Simulation summary

## corundum (aluminium oxide), point defect Zr_Al, charge -1, spin 1, about C3 symmetry, nucleus: Al with 6 O at 1.81 to 1.99 Å, 3.63 Å from the atom with the most spin, mean of 3 alike
DD-PBE0 on HSE06 geometries results
remark: the isotropic part lacks core polarization
isotropic ²⁷Al hyperfine coupling a: 10.5 MHz
axial ²⁷Al hyperfine coupling b (A∥ = a + 2b): 0.61 MHz

## aqueous cleavage of the Ge-H bond of GeH(GeH3)2-H (a cluster model of germanium) by HO2⁻ (keeping its O-O bond), 1 M etchant, 3 more waters treated explicitly, direct channel with no intermediate adduct, distinct from the lowest-lying path found
LC-ωPBE-D3(BJ)/SMD//B3LYP-D4 results
remark: this method missed its lab check; ωB97M-V's barriers for Ge and SiGe are far above those from measured etch rates
Gibbs energy barrier at 25 °C (largest rise from the reactants or any minimum reached first): 139.6 kJ/mol

## Si(110) surface with its remaining dangling bonds terminated by H, reaction Al(CH3)3(g) → Al(CH3)2* + CH3* (dissociative adsorption) at two bonded surface atoms (bare Si and bare Si), 1.25 nm² simulation cell
rev-vdW-DF2//r²SCAN+rVV10 results
remark: not checked against measurements
adsorption energy before reaction (negative if bound): -0.75 eV
reaction energy (from the separated reactants to the product): -2.45 eV

## 4H-carborundum, As_Si-Vac_Si associate, 4H polytype, charge -1, spin 1, on the quasi-cubic site of Si and the quasi-cubic site of Si, about C1 symmetry, nucleus: As with 4 C at 1.82 to 1.95 Å, part of the defect, 4.88 Å from the atom with the most spin
PBEsol on HSE06 geometries results
remark: the isotropic part lacks core polarization; in a test radical the isotropic part was over 25% off the all-electron value
isotropic ⁷⁵As hyperfine coupling a: -0.46 MHz
axial ⁷⁵As hyperfine coupling b (A∥ = a + 2b): 0.38 MHz

## amorphous InGaZnO4 cooled from the melt at 270 K/ps, O atom (bonded to 1 In and 2 Ga; 3.75 Å from the defect) at an O vacancy holding one H (charge -1; as H on metal; the missing O was bonded to 2 In and 1 Ga; nearest metals Ga at 1.6 Å, In at 2.1 Å, In at 2.7 Å, Ga at 3.5 Å and Ga at 3.6 Å)
LAK on r²SCAN geometries results
remark: such values missed their lab check; a learned potential made the glass; it may ionize in a larger cell; metals trap two of the electrons, and in HSE06 such forms are almost never as stable as charge +1
quadrupole coupling C_Q of ¹⁷O: 4.07 MHz

## HfO2 in space group Pca2₁ (No. 29), (101) film, +2% biaxial strain, single domain, axis 1 = long axis, axis 3 ∥ P (fluorite reference)
DFT-PBEsol results
remark: not checked against measurements
piezoelectric constant e33: -1.40 C/m²
piezoelectric constant e31: -2.24 C/m²
piezoelectric constant e32: -1.46 C/m²
piezoelectric constant e15: -0.34 C/m²
piezoelectric constant e24: 0.71 C/m²

## Si dangling bond (three O back bonds) near the SiO2/Si(001) interface (model 2), 2.6 Å into the amorphous SiO2 from interface 1, total charge 0, reaction: Si• + H2O → Si-OH + H
HISS results
remark: one path at one site in one model; not checked against measurements
energy of the initial state relative to the neutral dangling bond alone and H2O in the gas: -0.14 eV
energy of the transition state relative to the neutral dangling bond alone and H2O in the gas: 0.96 eV
energy of the final state relative to the neutral dangling bond alone and H2O in the gas: -0.63 eV

## the gas-phase dissociation MnI(CO)5 → Mn(CO)5 + I
ωB97M-V//ωB97X-D3(BJ) results
remark: not checked against measurements
bond dissociation energy at 0 K: 2.37 eV

## unsupported 7-cation-layer slab model of the rutile (P42/mnm) TiO2 (001) surface, clean surface
r²SCAN+rVV10 results
remark: the same calculation in HSE06 missed its lab check; the k-mesh can miss a band edge
ionisation energy (from the bulk band edge, mean of both faces): 5.72 eV

## molybdenum monophosphide (P-6m2), suspended (0001)-oriented film, 1.11 nm in thickness,, thickness 7 atomic layers, two Mo-terminated surfaces, plus an ordered top-side H adlayer, areal density 5.5 at./nm²
DFT-r2SCAN results
relaxed interlayer spacing (layers 1 and 2 from the top): 1.470 Å
relaxed interlayer spacing (layers 2 and 3 from the top): 1.641 Å
relaxed interlayer spacing (layers 3 and 4 from the top): 1.616 Å

## CNCO adsorbed on Ru(10-15)
rev-vdW-DF2 results
shortest bond from adsorbate C to surface Ru: 1.99 Å
shortest bond from adsorbate N to surface Ru: 2.12 Å
longest C-N bond length within the adsorbate: 1.50 Å
C-O bond length within the adsorbate: 1.19 Å

## non-crystalline In–Ga–Zn oxide with [In]:[Ga]:[Zn] = 2:1:1, O atom (bonded to 1 In, 1 Ga and 2 Zn; 3.17 Å from the defect) at an O vacancy holding one H (charge +1; as H on metal; the missing O was bonded to 1 In and 2 Ga; nearest metals In at 1.9 Å, Ga at 2.4 Å, Ga at 2.7 Å, Zn at 3.2 Å and Zn at 3.3 Å)
DFT-r2SCAN results
remark: not checked against measurements; a learned potential made the glass; without the cell's charged background, about 0.2 eV higher per unit of positive charge; with the core hole its sign may differ
initial-state O 1s binding-energy shift (relative to its element's mean in the defect-free film): 0.06 eV
initial-state O 1s binding-energy shift (relative to the same atom without the defect): -0.01 eV